Computed values

Compound	Case	Method	Remark	Log10 of the prefactor of the reaction from the adsorbed state in s⁻¹ (250 °C)	Log10 of the rate constant of the reaction from the adsorbed state in s⁻¹ (250 °C)
amorphous SiO2 with 4.1 OH per nm², carrying the product of O-H* + RuCp2 → O-Ru(C5H5)* + CpH	reaction Ru(C5H5)* + H2 → RuH(C5H5)* + H* (with that H on an atom that held the fragment), 1.45 nm² cell, gas at 10 Pa	transition-state theory on r²SCAN+rVV10	not checked against measurements; one patch of a glass that a learned potential made; the precursor's own reaction is doubtful; the slab has a lower form	12.6	4.6